DFT results

Within HISS, an O dangling bond (backed by two Hf) with F in place of the O near the interface of amorphous HfO2 on monolayer MoS2 (in the amorphous HfO$_2$, 1.4 Å away from interface 2) (remark: one site in one model; not checked against measurements) is found to have a passivation reaction energy (negative if exothermic) exchanging atoms with F2 molecules and O2 molecules (Fermi level at mid-gap of monolayer MoS2) of -3.18 eV.